Calculated properties

the reaction AlH(N(CH3)3)* → AlH* + N(CH3)3* on Al-terminated Al3Ta(110); r²SCAN+rVV10//rev-vdW-DF2 (remark: this method puts whole depositions too far uphill); reaction energy E_rxn, non-interacting separate adsorbates 0.28 eV
elementary step CH3CH* → CH3* + CH* on the Ru/Si-terminated (110) surface of RuSi in the CsCl structure type; r²SCAN+rVV10//rev-vdW-DF2 (remark: not checked against measurements); reaction energy E_rxn, non-interacting separate adsorbates 0.39 eV
amorphous indium gallium zinc oxide with an atomic ratio of In:Ga:Zn = 1:3:2, O atom (neighbours Ga at 1.89 Å (which has 5 O), In at 2.09 Å (5 O), In at 2.16 Å (4 O); 2.68 Å from the defect) at an O vacancy (charge +1; the missing O was bonded to 1 In and 2 Ga; nearest metals In at 2.1 Å, Ga at 2.1 Å, Ga at 2.8 Å, Ga at 3.2 Å and Ga at 3.3 Å); LAK on r²SCAN geometries (remark: not checked against measurements; a learned potential made the glass; it may ionize in a larger cell; this form is never the stable one in HSE06); isotropic hyperfine interaction constant of the ¹⁷O nucleus -106 MHz; ¹⁷O hyperfine coupling A_xx (smallest-magnitude principal value) -98.0 MHz; principal value of A(¹⁷O) with the second-largest magnitude -99.0 MHz; oxygen-17 principal hyperfine parameter A of largest magnitude -121 MHz
Ga-Zn-O in the amorphous phase (Ga:Zn at. ratio 1:5), Zn atom (bonded to 4 O; 4.00 Å from the defect) (the lower in coupling of 2 such) at an O vacancy holding one H (charge -1; as H on metal; the missing O was bonded to 1 Ga and 3 Zn; nearest metals Zn at 1.4 Å, Zn at 1.9 Å, Zn at 2.0 Å, Ga at 2.3 Å and Zn at 3.3 Å); r2SCAN meta-GGA (remark: such values missed their lab check; a learned potential made the glass; it may ionize in a larger cell; metals trap two of the electrons, and in HSE06 such forms are almost never as stable as charge +1); ⁶⁷Zn NMR quadrupolar coupling parameter C_Q -24.5 MHz; electric field gradient asymmetry parameter 0.83
reaction of the H2PO4⁻ anion with Al(OH)2(H2O)–NHAl(OH)2(H2O) (model compound for AlN) that cleaves the Al–N linkage in water, 3 further explicit waters, etchant at 1 mol/L, an alternative to the lowest path found, a path on which the metal first binds the new group; PBE0-D3(BJ)/SMD//B3LYP-D4 (remark: this method missed its lab check; the metal has fewer neighbors than in many solids, so may react far more easily than its film; the metal may hold too few waters; ωB97M-V's barriers on metals are below measured ones; forms with a further bridge, which can be much lower, were left out); Gibbs free energy barrier at 25 °C (largest rise from the reactants or any preceding minimum) 43.4 kJ/mol
gas-phase reaction MoF3Cl2 → MoF3Cl + Cl; ωB97M(2)//PBE0-D3(BJ); BDE_298 244.9 kJ/mol
reaction of the HF2⁻ anion with SiF3–OSiH3 (model compound for SiO2) that cleaves the Si–O linkage in water, 3 further explicit waters, etchant at 1 mol/L, associative path; ωB97M-V/SMD//B3LYP-D4 (remark: this method missed its lab check; in ωB97M-V/SMD it lies below a neighboring minimum, so is no barrier from that side); ΔG‡(TS1) vs. separated reactants (Si–F formation + H transfer, 25 °C) 16.4 kJ/mol; Gibbs free energy of TS3 (H transfer) relative to the separated reactants at 25 °C -41.9 kJ/mol
bare NiAl(110), O atom (bonded to N, and to Al of the surface) of intact adsorbed Co(CO)3(NO), coverage 1.08 per nm²; PBEsol ΔSCF on r²SCAN+rVV10 geometries (remark: not checked against measurements); O 1s binding energy shift relative to O bonded to N in gas-phase Co(CO)3(NO) (work function of the adsorbate-free surface added) -5.04 eV